{"compound": "Mg2PtPd", "space_group": "Fm-3m", "system": "+1% uniaxial strain along [111], other dimensions held", "method": "SevenNet-l3i5 (machine-learned potential)", "strain energy [meV per atom]": 0.792, "longitudinal stress in uniaxial tension (+) or compression (−) [GPa]": 1.543}
{"compound": "orthorhombic perovskite BaTiO3", "system": "-1.5% uniaxial strain along [001]", "method": "DFT-PBEsol", "strain energy [meV per atom]": 1.871, "longitudinal stress in uniaxial tension (+) or compression (−) [GPa]": -2.935}
{"compound": "LaSiGeTaO8", "space_group": "I-4m2", "system": "-1.5% biaxial strain in the (100) plane", "method": "PET-OMAD-S (machine-learned potential)", "strain energy [meV per atom]": 7.875, "⟨σ∥⟩ (tension positive) [GPa]": -7.127}
{"compound": "Rb2SnO2", "space_group": "P212121", "system": "-1.5% biaxial strain in the (001) plane, other dimensions held", "method": "DFT-PBE", "strain energy [meV per atom]": 1.709, "⟨σ∥⟩ (tension positive) [GPa]": -0.729}
{"compound": "Ba2SnTiO6", "space_group": "P4/mmm", "system": "-0.5% uniaxial strain along [100]", "method": "DFT-PBE", "strain energy [meV per atom]": 0.231, "longitudinal stress in uniaxial tension (+) or compression (−) [GPa]": -1.057}
{"compound": "rutile GeO2", "system": "+1% biaxial strain in the (001) plane, other dimensions held", "method": "DFT (r2SCAN)", "strain energy [meV per atom]": 2.835, "⟨σ∥⟩ (tension positive) [GPa]": 4.892}
{"compound": "ordered W0.5Mo0.5N", "space_group": "C2/m", "system": "+1% uniaxial strain along [010], other dimensions held", "method": "DFT-PBE", "strain energy [meV per atom]": 1.582, "longitudinal stress in uniaxial tension (+) or compression (−) [GPa]": 5.948}
{"compound": "CsSnCl2Br", "space_group": "P4/mmm", "system": "+1% biaxial strain in the (001) plane", "method": "SCAN", "strain energy [meV per atom]": 1.257, "⟨σ∥⟩ (tension positive) [GPa]": 0.643}
{"compound": "ordered Ga0.5Al0.5N", "space_group": "P4/mmm", "system": "-2% uniaxial strain along [001]", "method": "DFT (LDA)", "strain energy [meV per atom]": 3.706, "longitudinal stress in uniaxial tension (+) or compression (−) [GPa]": -7.059}
{"compound": "Cs6OCl4", "space_group": "R-3c", "system": "-1% biaxial strain in the (0001) plane", "method": "DFT-PBE", "strain energy [meV per atom]": 0.662, "⟨σ∥⟩ (tension positive) [GPa]": -0.218}
{"compound": "zinc blende CdO", "system": "-1.5% biaxial strain in the (001) plane", "method": "PET-OMat-S (machine-learned potential)", "strain energy [meV per atom]": 1.260, "⟨σ∥⟩ (tension positive) [GPa]": -0.822}
{"compound": "HfCrN", "space_group": "Cmmm", "system": "+2.25% shear strain between [100] and [001]", "method": "PET-OMat-S (machine-learned potential)", "strain energy [meV per atom]": 1.752, "τ [GPa]": 2.014}
{"compound": "cinnabar-type HgTe", "system": "-1% biaxial strain in the (0001) plane", "method": "PET-OMat-S+D3(BJ) (machine-learned potential)", "strain energy [meV per atom]": 0.873, "⟨σ∥⟩ (tension positive) [GPa]": -0.466}
{"compound": "ordered Mg0.2Zn0.8S", "space_group": "R3m", "system": "+3% biaxial strain in the (0001) plane, other dimensions held", "method": "PET-OMAD-S (machine-learned potential)", "strain energy [meV per atom]": 17.65, "⟨σ∥⟩ (tension positive) [GPa]": 4.451}
{"compound": "ZrWMo2S8", "space_group": "Pmm2", "system": "+2% uniaxial strain along [100]", "method": "optB88-vdW", "strain energy [meV per atom]": 4.045, "longitudinal stress in uniaxial tension (+) or compression (−) [GPa]": 3.183}
{"compound": "RbAuO2", "space_group": "Cmcm", "system": "+0.8% biaxial strain in the (001) plane", "method": "DFT-PBEsol", "strain energy [meV per atom]": 0.375, "⟨σ∥⟩ (tension positive) [GPa]": 0.442}